{"compound": "Pt3Se4", "space_group": "#166", "method": "r2SCAN", "density of states within about 0.4 eV of the Fermi level [states/eV per atom]": 0.318}
{"compound": "TaCrGaC", "space_group": "#187", "method": "r2SCAN", "density of states within about 0.4 eV of the Fermi level [states/eV per atom]": 0.410, "spin polarisation near the Fermi level [%]": 27.42, "largest spin moment on one atom [μB]": 1.914}
{"compound": "Y2Pd3ZnSi4", "space_group": "#115", "system": "Ni substituting for Pd (NiPd) (5-fold site), substituted fraction x = 1/12", "method": "r2SCAN", "density of states within about 0.4 eV of the Fermi level [states/eV per atom]": 0.311}
{"compound": "CuMnTe2", "space_group": "P-4m2", "system": "neutral Cu-on-Mn antisite, 32-atom cell", "method": "optPBE-vdW", "density of states within about 0.4 eV of the Fermi level [states/eV per atom]": 0.544, "spin polarisation near the Fermi level [%]": 49.41, "net spin moment of the cell [μB]": 26.01, "largest spin moment on one atom [μB]": 3.908}
{"compound": "HfZr6C2N5", "space_group": "#44", "system": "B substituting for N (BN) (site 4 of 5), substituted fraction x = 1/10", "method": "PBEsol", "density of states within about 0.4 eV of the Fermi level [states/eV per atom]": 0.269}
{"compound": "LaAgGa2Al", "space_group": "#119", "system": "neutral Ag self-interstitial (Ag_{i}), supercell size: 25 atoms", "method": "r2SCAN-L", "density of states within about 0.4 eV of the Fermi level [states/eV per atom]": 0.268}
{"compound": "Hf4SiC2", "space_group": "P21/m", "system": "neutral Hf vacancy (16-fold site), 28-atom cell", "method": "HISS", "density of states within about 0.4 eV of the Fermi level [states/eV per atom]": 0.338}
{"compound": "MnCoCuAl", "space_group": "#216", "method": "OFR2", "density of states within about 0.4 eV of the Fermi level [states/eV per atom]": 0.613, "spin polarisation near the Fermi level [%]": -26.80, "largest spin moment on one atom [μB]": 3.236}
{"compound": "V7Al", "space_group": "#166", "system": "Si substituting for Al (Si_{Al}), substituted fraction x = 1/4", "method": "r2SCAN", "density of states within about 0.4 eV of the Fermi level [states/eV per atom]": 1.241}
{"compound": "PdCu5Zn6", "space_group": "Cmmm", "method": "HSEsol", "density of states within about 0.4 eV of the Fermi level [states/eV per atom]": 0.232}
{"compound": "Zr2Al2Si2C5", "space_group": "#166", "system": "Ga substituting for Al (GaAl), 25% Ga-doped", "method": "PBEsol", "density of states within about 0.4 eV of the Fermi level [states/eV per atom]": 0.141}
{"compound": "MoAl12", "space_group": "#204", "system": "Ni substituting for Al (NiAl), 4.17% Ni-doped", "method": "HSE06", "density of states within about 0.4 eV of the Fermi level [states/eV per atom]": 0.379}
{"compound": "Ru2Al3", "space_group": "#139", "method": "HISS", "density of states within about 0.4 eV of the Fermi level [states/eV per atom]": 0.177}
{"compound": "ZrWMo2S8", "space_group": "#156", "system": "neutral S vacancy (VS) (site 8 of 8), supercell size: 36 atoms", "method": "LDA", "density of states within about 0.4 eV of the Fermi level [states/eV per atom]": 0.209}
{"compound": "In5Sn3", "space_group": "P4/mmm", "method": "LDA", "density of states within about 0.4 eV of the Fermi level [states/eV per atom]": 0.473}
{"compound": "BaAu", "space_group": "#62", "system": "Cu substituting for Au (CuAu), substituted fraction x = 1/16", "method": "HSE06", "density of states within about 0.4 eV of the Fermi level [states/eV per atom]": 0.554}
{"compound": "Ti6O7", "space_group": "#12", "system": "N substituting for O (NO) (site 3 of 4), substituted fraction x = 1/14", "method": "SCAN+rVV10", "density of states within about 0.4 eV of the Fermi level [states/eV per atom]": 0.401}
{"compound": "YCuIn5", "space_group": "#123", "system": "neutral Cu-on-In antisite defect (CuIn) (12-fold site), supercell size: 28 atoms", "method": "r2SCAN", "density of states within about 0.4 eV of the Fermi level [states/eV per atom]": 0.405}
{"compound": "Co5Si3", "space_group": "#193", "system": "neutral Co vacancy (VCo) (15-fold site), supercell size: 32 atoms", "method": "OFR2", "density of states within about 0.4 eV of the Fermi level [states/eV per atom]": 0.735, "spin polarisation near the Fermi level [%]": -46.16, "net spin moment of the cell [μB]": 12.85, "largest spin moment on one atom [μB]": 0.999}
{"compound": "Sr2MgAu4Ge3", "space_group": "#115", "method": "LDA", "density of states within about 0.4 eV of the Fermi level [states/eV per atom]": 0.403}
{"compound": "Ta2W2SSe7", "space_group": "P3m1", "system": "Bi substituting for Se (site 3 of 7), 1 in 21", "method": "rVV10", "density of states within about 0.4 eV of the Fermi level [states/eV per atom]": 0.514}
{"compound": "Ta2Mo5", "space_group": "#166", "system": "neutral Mo vacancy (VMo) (next to 10 Mo and 4 Ta), supercell size: 28 atoms", "method": "PBEsol", "density of states within about 0.4 eV of the Fermi level [states/eV per atom]": 0.610}
{"compound": "TaMo2N3", "space_group": "#162", "method": "GAM", "density of states within about 0.4 eV of the Fermi level [states/eV per atom]": 0.450}
{"compound": "ZrTiSe4", "space_group": "#10", "system": "Rh substituting for Ti (RhTi), 25% Rh-doped", "method": "rVV10", "density of states within about 0.4 eV of the Fermi level [states/eV per atom]": 0.282}